Computed values

With MACE-MPA-0 (machine-learned potential), we obtain for PtCoNi6 (space group P4/mmm) a lowest optical phonon at the zone centre (negative if imaginary) of 113.6 cm⁻¹. With PET-OMat-S (machine-learned potential), we obtain for tetragonal K2TiWO6 (space group #123) a lowest optical phonon at the zone centre (negative if imaginary) of -344.6 cm⁻¹. Calculations on tetragonal ZrO2 (space group #137) (ε_biax = +3.6% in the (001) plane) with PBE yield a lowest optical phonon at the zone centre (negative if imaginary) of -75.39 cm⁻¹, a mean electronic relative permittivity of 5.591, a long-wavelength refractive index (mean over directions) of 2.365 and a birefringence (extraordinary less ordinary index) of -0.246. In the lab, ZrO2 (tetragonal, P42/nmc) shows a refractive index of 2.05 (film, visible region, approximate). In the lab, unstrained ZrO2 (baddeleyite, P21/c) shows a size of the birefringence of 0.07 (single crystal, at 589 nm). In the lab, unstrained ZrO2 (tetragonal, P42/nmc) shows an electronic permittivity of 4.9 (average over directions). With PBEsol, we obtain for CuAu-type CuInSe2 (ε_biax = +2% in the (001) plane) a lowest optical phonon at the zone centre (negative if imaginary) of 50.98 cm⁻¹. Calculations on orthorhombic BiGaO3 (space group #74) with SevenNet-l3i5 (machine-learned potential) yield a lowest optical phonon at the zone centre (negative if imaginary) of -98.38 cm⁻¹. With PW91, we obtain for L10 PdZn (uniaxial strain ε = +1% along [100]) a lowest optical phonon at the zone centre (negative if imaginary) of 146.4 cm⁻¹. With PBE, we obtain for KMgLaTeO6 (space group F-43m) a lowest optical phonon at the zone centre (negative if imaginary) of -173.3 cm⁻¹. With PBEsol, we obtain for chalcopyrite MgSiN2 (space group I-42d) (+2% uniaxial strain along [110]) a lowest optical phonon at the zone centre (negative if imaginary) of 279.0 cm⁻¹. With PET-OMat-S (machine-learned potential), we obtain for a two-dimensional crystal of Ga2TeSe (under an in-plane biaxial strain of -0.5%) a lowest optical phonon at the zone centre (negative if imaginary) of 45.74 cm⁻¹. With LDA, we obtain for cubic SiO2 (space group #227) (uniaxial strain ε = +2.4% along [111]) a lowest optical phonon at the zone centre (negative if imaginary) of -83.10 cm⁻¹. With PET-MAD-S 1.6+D3(BJ) (machine-learned potential), we obtain for tetragonal Cs2BrI (space group #123) a lowest optical phonon at the zone centre (negative if imaginary) of 43.22 cm⁻¹. With PET-OMat-S (machine-learned potential), we obtain for Cu3Au-type VPt3 a lowest optical phonon at the zone centre (negative if imaginary) of 104.6 cm⁻¹. With PBE, we obtain for tetragonal LaMgBiSb (space group #129) a lowest optical phonon at the zone centre (negative if imaginary) of 48.46 cm⁻¹. With SevenNet-l3i5 (machine-learned potential), we obtain for tetragonal AuLi2AsO4 (space group #111) a lowest optical phonon at the zone centre (negative if imaginary) of -59.52 cm⁻¹. Calculations on trigonal Be2BiI (space group #156) with PET-OMat-S+D3(BJ) (machine-learned potential) yield a lowest optical phonon at the zone centre (negative if imaginary) of 36.94 cm⁻¹. With SevenNet-l3i5 (machine-learned potential), we obtain for hexagonal Zr5AuSn3 (space group #193) a lowest optical phonon at the zone centre (negative if imaginary) of -35.11 cm⁻¹. With PET-MAD-S 1.6 (machine-learned potential), we obtain for tetragonal Cu6TaNbTe8 (space group #111) a lowest optical phonon at the zone centre (negative if imaginary) of 32.51 cm⁻¹. With PET-OMAD-S (machine-learned potential), we obtain for Si-II ((001) biaxial strain, ε∥ = +2%, ε⊥ = 0) a lowest optical phonon at the zone centre (negative if imaginary) of 131.7 cm⁻¹. With MACE-MPA-0 (machine-learned potential), we obtain for PdAgSn8 (space group C222) a lowest optical phonon at the zone centre (negative if imaginary) of 21.76 cm⁻¹. Calculations on FePI (space group Pmn21) (+1% uniaxial strain along [010]) with PBEsol yield a lowest optical phonon at the zone centre (negative if imaginary) of 111.6 cm⁻¹. Calculations on tetragonal Si3Sn (space group #115) (ε_biax = -1.6% in the (001) plane) with PBE yield a lowest optical phonon at the zone centre (negative if imaginary) of 94.57 cm⁻¹. Calculations on trigonal Zn4S3Se (space group #156) with PBEsol yield a lowest optical phonon at the zone centre (negative if imaginary) of 49.45 cm⁻¹, a mean electronic relative permittivity of 6.352 and a long-wavelength refractive index (mean over directions) of 2.520. With PBE, we obtain for tetragonal NaMgSb (space group #129) (ε_biax = -3.6% in the (001) plane) a lowest optical phonon at the zone centre (negative if imaginary) of 75.32 cm⁻¹. Calculations on Co2NiAl (space group Pmmm) with PET-OMat-S (machine-learned potential) yield a lowest optical phonon at the zone centre (negative if imaginary) of 201.0 cm⁻¹. Calculations on tetragonal Ni2InAl (space group #123) with PBE yield a lowest optical phonon at the zone centre (negative if imaginary) of 58.57 cm⁻¹. Calculations on TaGe2 (space group I4/mmm) with PBE (remark: doubtful: differences from other cells or methods may come from unequal k-meshes, smearings or other settings) yield a lowest optical phonon at the zone centre (negative if imaginary) of 157.2 cm⁻¹. With PBEsol, we obtain for hexagonal Ca2SSe (space group #187) a lowest optical phonon at the zone centre (negative if imaginary) of 99.91 cm⁻¹. Calculations on orthorhombic Li2BaSi4 (space group #46) with PET-OMat-S (machine-learned potential) yield a lowest optical phonon at the zone centre (negative if imaginary) of -43.53 cm⁻¹. Calculations on wurtzite GaAs (space group #186) with PET-OMAD-S (machine-learned potential) yield a lowest optical phonon at the zone centre (negative if imaginary) of 52.29 cm⁻¹. Calculations on cubic Cd4Te3Se (space group #215) (ε_biax = -3% in the (111) plane) with Stillinger-Weber (force field) yield a lowest optical phonon at the zone centre (negative if imaginary) of 74.36 cm⁻¹. Calculations on 1T-NbSe2 (space group P-3m1) with LDA yield a lowest optical phonon at the zone centre (negative if imaginary) of 152.0 cm⁻¹. Calculations on trigonal Zn2SSe (space group #156) with r2SCAN yield a lowest optical phonon at the zone centre (negative if imaginary) of 46.87 cm⁻¹.